Calculated properties

Q: What does r2SCAN give for MnPd<sub>2</sub> (Pnma, #62)?
A: The density is 9.96 g/cc, the energy relative to competing phases is -13 meV/atom, the cohesive energy E<sub>c</sub> is 4.26 eV/atom and the DOS(E<sub>F</sub>) is 0.20 per eV per atom.

Q: What does r²SCAN+rVV10 give for Sc3AlO6 (R-3)?
A: The density is 3.92 g/cc, the energy relative to competing phases is -1 meV/atom and the cohesive energy E<sub>c</sub> is 7.13 eV/atom.

Q: What does r²SCAN+U give for KBaCoF<sub>6</sub> (F-43m, #216)?
A: The density is 4.50 g/cc and the energy relative to competing phases is -10 meV/atom.

Q: What does r2SCAN give for ScCrC<sub>2</sub> (P6<sub>3</sub>/mmc, #194)?
A: The density is 4.83 g/cc, the energy relative to competing phases is 3 meV/atom, the cohesive energy E<sub>c</sub> is 6.06 eV/atom and the DOS(E<sub>F</sub>) is 0.37 per eV per atom.

Q: What does r2SCAN give for BaPdPtSb2 (I4/mmm)?
A: The density is 9.18 g/cc, the energy relative to competing phases is 8 meV/atom, the cohesive energy E<sub>c</sub> is 4.26 eV/atom and the DOS(E<sub>F</sub>) is 0.37 per eV per atom.

Task: estimate the r2SCAN result for Ta<sub>2</sub>Ni<sub>3</sub>Se<sub>8</sub> (Pbam, #55).
Answer: density 6.92 g/cc, energy relative to competing phases -34 meV/atom and cohesive energy E<sub>c</sub> 4.54 eV/atom

Task: estimate the r2SCAN result for antiperovskite Sc3InN (Pm-3m).
Answer: density 4.95 g/cc, energy relative to competing phases -113 meV/atom, cohesive energy E<sub>c</sub> 5.13 eV/atom and DOS(E<sub>F</sub>) 0.47 per eV per atom

Task: estimate the r²SCAN+rVV10 result for InGeBi (Pnma, #62).
Answer: density 8.30 g/cc, energy relative to competing phases 266 meV/atom, cohesive energy E<sub>c</sub> 2.84 eV/atom and DOS(E<sub>F</sub>) 0.47 per eV per atom

Q: What does r2SCAN give for Ac<sub>4</sub>N<sub>3</sub> (R-3m, #166)?
A: The density is 9.04 g/cc, the energy relative to competing phases is 2 meV/atom, the cohesive energy E<sub>c</sub> is 5.17 eV/atom and the DOS(E<sub>F</sub>) is 0.40 per eV per atom.

Q: What does r2SCAN give for L12 Fe3Al (Pm-3m)?
A: The density is 6.68 g/cc, the energy relative to competing phases is 12 meV/atom, the cohesive energy E<sub>c</sub> is 4.57 eV/atom and the DOS(E<sub>F</sub>) is 0.38 per eV per atom.
Experimentally, Fe3Al (DO3, Fm-3m) has a density of 6720 kg/m³ (nominal Fe3Al, alloy listed with about 2.5 wt% Cr and 1 wt% Nb).

Q: What does r2SCAN give for defect chalcopyrite HgGa<sub>2</sub>Se<sub>4</sub>?
A: The density is 5.95 g/cc, the energy relative to competing phases is -31 meV/atom and the cohesive energy E<sub>c</sub> is 2.93 eV/atom.
In experiments on it, the density is 6.18 g/cm³ (defect chalcopyrite).

Q: What does r²SCAN+rVV10 give for Cu<sub>4</sub>TeS<sub>3</sub> (Pmn2<sub>1</sub>, #31)?
A: The density is 5.33 g/cc, the energy relative to competing phases is 40 meV/atom, the cohesive energy E<sub>c</sub> is 3.72 eV/atom and the DOS(E<sub>F</sub>) is 0.68 per eV per atom.

Task: estimate the HSE06 result for Ho<sub>6</sub>WO<sub>12</sub> (R-3, #148).
Answer: density 9.02 g/cc and energy relative to competing phases -12 meV/atom

Q: What does r2SCAN give for GdTa<sub>4</sub>O<sub>12</sub> (Pm, #6)?
A: The density is 7.69 g/cc, the energy relative to competing phases is 98 meV/atom and the cohesive energy E<sub>c</sub> is 7.17 eV/atom.

Task: estimate the r2SCAN result for Sr<sub>2</sub>ZnS<sub>3</sub> (Pnma, #62).
Answer: density 3.94 g/cc, energy relative to competing phases 36 meV/atom and cohesive energy E<sub>c</sub> 4.24 eV/atom

Task: estimate the r2SCAN result for Ti<sub>3</sub>Au (Cmcm, #63).
Answer: density 8.34 g/cc, energy relative to competing phases 100 meV/atom, cohesive energy E<sub>c</sub> 4.66 eV/atom and DOS(E<sub>F</sub>) 0.68 per eV per atom

Task: estimate the r2SCAN result for Sc<sub>2</sub>ZrN<sub>2</sub> (Immm, #71).
Answer: density 4.88 g/cc, energy relative to competing phases 70 meV/atom and DOS(E<sub>F</sub>) 0.51 per eV per atom

Task: estimate the r²SCAN+U result for La<sub>4</sub>Cu<sub>3</sub>MoO<sub>12</sub> (P2<sub>1</sub>/m, #11).
Answer: density 5.75 g/cc and energy relative to competing phases 16 meV/atom

Q: What does r2SCAN give for TlPb<sub>4</sub>Se<sub>5</sub> (I4/mmm, #139)?
A: The density is 8.14 g/cc, the energy relative to competing phases is 15 meV/atom, the cohesive energy E<sub>c</sub> is 3.20 eV/atom and the DOS(E<sub>F</sub>) is 0.17 per eV per atom.

Task: estimate the rev-vdW-DF2 result for PdAsTe (P213).
Answer: density 7.94 g/cc, energy relative to competing phases 25 meV/atom and DOS(E<sub>F</sub>) 0.51 per eV per atom

Q: What does r²SCAN+U give for GdMoO<sub>4</sub>F (P2<sub>1</sub>/c, #14)?
A: The density is 5.51 g/cc and the energy relative to competing phases is -4 meV/atom.

Q: What does r2SCAN give for Mg<sub>3</sub>Zn<sub>2</sub>Ga<sub>3</sub> (Cmcm, #63)?
A: The density is 4.73 g/cc, the energy relative to competing phases is 38 meV/atom, the cohesive energy E<sub>c</sub> is 2.20 eV/atom and the DOS(E<sub>F</sub>) is 0.29 per eV per atom.

Q: What does r2SCAN give for MgTa2O6 (P42/mnm)?
A: The density is 7.81 g/cc, the energy relative to competing phases is 6 meV/atom and the cohesive energy E<sub>c</sub> is 6.99 eV/atom.

Q: What does r²SCAN+rVV10 give for RbSO₂F (P2₁/m, no. 11)?
A: The density is 3.04 g/cc, the energy relative to competing phases is 52 meV/atom and the cohesive energy E<sub>c</sub> is 4.03 eV/atom.

Q: What does r2SCAN give for La<sub>2</sub>ZrO<sub>5</sub> (C2/c, #15) (NSP calculation)?
A: The density is 6.08 g/cc and the cohesive energy E<sub>c</sub> is 7.18 eV/atom.

Task: estimate the r2SCAN result for Sc<sub>4</sub>C (P-3m1, #164).
Answer: density 3.03 g/cc, energy relative to competing phases 87 meV/atom, cohesive energy E<sub>c</sub> 5.00 eV/atom and DOS(E<sub>F</sub>) 0.59 per eV per atom

Task: estimate the r²SCAN+rVV10 result for PrCrSe<sub>3</sub> (Pnma, #62).
Answer: density 6.47 g/cc and energy relative to competing phases -16 meV/atom

Q: What does PBEsol give for Y<sub>10</sub>In<sub>3</sub>Bi<sub>3</sub> (P-62m, #189)?
A: The density is 6.85 g/cc, the energy relative to competing phases is -16 meV/atom and the DOS(E<sub>F</sub>) is 0.72 per eV per atom.

Task: estimate the PBEsol result for ScHf<sub>2</sub>Sb (P4<sub>2</sub>/mmc, #131).
Answer: density 10.33 g/cc, energy relative to competing phases 208 meV/atom and DOS(E<sub>F</sub>) 0.96 per eV per atom

Q: What does r2SCAN give for NaAgPdSe<sub>2</sub> (Cmc2<sub>1</sub>, #36)?
A: The density is 6.28 g/cc, the energy relative to competing phases is 20 meV/atom and the cohesive energy E<sub>c</sub> is 3.21 eV/atom.

Task: estimate the r2SCAN result for Cr (Pm-3n, #223).
Answer: density 7.54 g/cc, energy relative to competing phases 355 meV/atom, cohesive energy E<sub>c</sub> 3.13 eV/atom and DOS(E<sub>F</sub>) 0.46 per eV per atom
Experiment gives it a density of 7.152 g/cm³ (Cr3Si type). Experiment gives Cr (Im-3m) a cohesive energy of 396.6 kJ/mol (298 K).

Task: estimate the r2SCAN result for MnCo (R-3m, #166).
Answer: density 7.72 g/cc, energy relative to competing phases 221 meV/atom, cohesive energy E<sub>c</sub> 3.95 eV/atom and DOS(E<sub>F</sub>) 0.89 per eV per atom